{"formula": "SiH2(NEt2)2 adsorbed on bare Mo(110)", "case": "0.65 intact molecules per nm²", "xc": "r²SCAN+rVV10", "remark": "this method missed its lab check; at best metastable, as a reacted form is lower in r2SCAN+rVV10", "adsorption energy (negative if bound) [eV]": -3.75}
{"formula": "C2H6 adsorbed on bare α-quartz SiO2(0001) with siloxane-bridge termination", "case": "0.70 intact molecules per nm²", "xc": "RPBE-D3//r²SCAN+rVV10", "remark": "not checked against measurements", "adsorption energy (negative if bound) [eV]": -0.22}
{"formula": "bis(bis(trimethylsilyl)amido)tin adsorbed on bare Cu(111)", "case": "0.67 intact molecules per nm²", "xc": "vdW-DF2", "remark": "the same calculation in r2SCAN+rVV10 missed its lab check", "adsorption energy (negative if bound) [eV]": -1.05}
{"formula": "trifluoroacetylacetone (enol) adsorbed on bare Si(100), with buckled dimers (p(2×2))", "case": "0.85 intact molecules per nm²", "xc": "RPBE-D3//r²SCAN+rVV10", "remark": "the same calculation in r2SCAN+rVV10 missed its lab check", "adsorption energy (negative if bound) [eV]": -2.18}
{"formula": "ZrCp(NMe2)3 adsorbed on Si0.5Ge0.5(100)-(2×1), with one H on each dimer atom", "case": "coverage 0.82 per nm², intact", "xc": "r²SCAN+rVV10", "remark": "not checked against measurements; one random arrangement of the alloy", "adsorption energy (negative if bound) [eV]": -0.70}
{"formula": "benzene adsorbed on β-Si3N4(0001) with 6.0 NH2 and 6.0 NH per nm²", "case": "0.67 intact molecules per nm²", "xc": "ωB97M-V//r²SCAN+rVV10", "remark": "not checked against measurements", "adsorption energy (negative if bound) [eV]": -0.40}
{"formula": "SiF3CH3 adsorbed on Mo/Si-terminated tetragonal MoSi2(110)", "xc": "r²SCAN+rVV10//rev-vdW-DF2", "remark": "the same calculation in rev-vdW-DF2 missed its lab check", "adsorption energy (negative if bound) [eV]": -0.50, "formation energy (against CH4(g), SiH4(g), HF(g) and H2(g)) [eV]": -4.62}
{"formula": "CF3CHO/Ir(111)", "xc": "rev-vdW-DF2", "remark": "this method missed its lab check", "adsorption energy (negative if bound) [eV]": -1.14, "formation energy (against H2O(g), CH4(g), HF(g) and H2(g)) [eV]": 3.66}
{"formula": "atomic H adsorbed on chlorinated rutile TiO2(110), with 2.6 terminal Cl and 2.6 bridging Cl per nm²", "case": "coverage 0.87 per nm²", "xc": "RPBE-D3//r²SCAN+rVV10", "remark": "not checked against measurements; a self-trapped state could be lower; the gap nearly closes, so it's sensitive to the cell and method; depends on the slab's thickness", "adsorption energy (negative if bound) [eV]": -2.68, "adsorption energy (against half a free H2 molecule) [eV]": -0.40}
{"formula": "AlMeCl2 adsorbed on bare cubic TaN(100), distorted", "case": "0.65 intact molecules per nm²", "xc": "vdW-DF2", "remark": "the same calculation in r2SCAN+rVV10 missed its lab check; the thin slab distorts; counts from the monomer, though the vapour can be largely dimers; the surface is metastable, as it has a lower form", "adsorption energy (negative if bound) [eV]": -2.46}
{"formula": "N(CH3)3/RuAl(100) (Al-terminated)", "xc": "rev-vdW-DF2", "remark": "this method missed its lab check", "adsorption energy (negative if bound) [eV]": -0.99, "formation energy (against CH4(g), NH3(g) and H2(g)) [eV]": 1.63}
{"formula": "adsorbed CH3CHCHC(CH3)O on Al/Ni-terminated NiAl(110)", "xc": "RPBE//rev-vdW-DF2", "remark": "the same calculation in rev-vdW-DF2 missed its lab check", "adsorption energy (negative if bound) [eV]": 0.26, "formation energy (against CH4(g), H2O(g) and H2(g)) [eV]": 6.22}
{"formula": "CoCp(CO)2 adsorbed on a free sheet of graphene", "case": "0.77 intact molecules per nm²", "xc": "r²SCAN+rVV10", "remark": "not checked against measurements", "adsorption energy (negative if bound) [eV]": -0.53}
{"formula": "Ru(dmbd)(CO)3 adsorbed on Ru(0001) precovered with 3.8 NH per nm²", "case": "1.59 nm² cell, dmbd: 2,3-dimethylbutadiene", "xc": "RPBE//rev-vdW-DF2", "remark": "the same calculation in rev-vdW-DF2 missed its lab check on clean surfaces", "adsorption energy (negative if bound) [eV]": -0.08}
{"formula": "pyridine adsorbed on W(110), with half a layer of O in threefold hollows (2×1)", "case": "0.88 intact molecules per nm²", "xc": "r²SCAN+rVV10", "remark": "not checked against measurements", "adsorption energy (negative if bound) [eV]": -1.29}
{"formula": "WCl6 adsorbed on amorphous Al2O3 with 7.2 OH per nm²", "case": "coverage 0.90 per nm², intact", "xc": "RPBE-D3//r²SCAN+rVV10", "remark": "not checked against measurements; one small patch, and a learned potential made the glass; the surface is metastable, as it has a lower form; a bond of the surface opens", "adsorption energy (negative if bound) [eV]": -0.80}
{"formula": "H2 adsorbed on Sc/Si-terminated ScSi(010) (axes c < a < b)", "xc": "rev-vdW-DF2", "remark": "this method missed its lab check", "adsorption energy (negative if bound) [eV]": -0.22}
{"formula": "NiCp2 adsorbed on Ni/Si-terminated NiSi(111) precovered with 1.3 (Cp) per nm²", "case": "1.54 nm² cell", "xc": "RPBE//rev-vdW-DF2", "remark": "the same calculation in rev-vdW-DF2 missed its lab check on clean surfaces", "adsorption energy (negative if bound) [eV]": -0.31, "change in adsorption energy from the clean surface (positive if weaker) [eV]": 0.36}
{"formula": "SiH3(NMe2) adsorbed on TiN(111), with a full layer of O in the places of the next N", "case": "1.08 intact molecules per nm²", "xc": "vdW-DF2", "remark": "not checked against measurements; an idealized termination; a bond of the surface opens", "adsorption energy (negative if bound) [eV]": -1.37}
{"formula": "O3 adsorbed on bare rutile SnO2(110)", "case": "coverage 0.78 per nm², intact", "xc": "HSE06-D3//r²SCAN+rVV10", "remark": "depends on the slab's thickness", "adsorption energy (negative if bound) [eV]": -0.92}
{"formula": "CF3 on a clean germanium (100) surface, p(2×2) reconstruction with asymmetric (buckled) dimers", "case": "0.78 intact molecules per nm²", "xc": "rev-vdW-DF2//r²SCAN+rVV10", "remark": "the same calculation in r2SCAN+rVV10 missed its lab check", "adsorption energy (negative if bound) [eV]": -2.16}
{"formula": "BH3/C54-TiSi2(001) adsorption system with a bare substrate", "case": "0.64 intact molecules per nm²", "xc": "rev-vdW-DF2", "remark": "not checked against measurements; the slab relaxes otherwise than in r2SCAN+rVV10; may include a relaxation of the slab itself; the thin slab distorts; counts from the monomer, though the vapour can be largely dimers; the surface is metastable, as it has a lower form; a bond of the surface opens", "adsorption energy (negative if bound) [eV]": -2.10}
{"formula": "H2S adsorbed on bare amorphous InGaZnO4", "case": "coverage 0.86 per nm², intact", "xc": "RPBE-D3//r²SCAN+rVV10", "remark": "not checked against measurements; one small patch, and a learned potential made the glass; at best metastable, as a reacted form is lower in r2SCAN+rVV10", "adsorption energy (negative if bound) [eV]": -0.78}
{"formula": "GaEt3 adsorbed on a free monolayer of h-BN", "case": "0.74 intact molecules per nm²", "xc": "rev-vdW-DF2//r²SCAN+rVV10", "remark": "not checked against measurements", "adsorption energy (negative if bound) [eV]": -0.64}
{"formula": "Al(N(CH3)2)2I adsorbed on Al-terminated θ-CuAl2(001)", "xc": "optB88-vdW//rev-vdW-DF2", "remark": "the same calculation in rev-vdW-DF2 missed its lab check", "adsorption energy (negative if bound) [eV]": -2.95, "formation energy (against Al(s), CH4(g), NH3(g), HI(g) and H2(g)) [eV]": -0.95}
{"formula": "CH2CHI adsorbed on Rh(111)", "xc": "rev-vdW-DF2", "remark": "this method missed its lab check; some starts fell apart, so it may be short-lived", "adsorption energy (negative if bound) [eV]": -2.12, "formation energy (against CH4(g), HI(g) and H2(g)) [eV]": 0.75}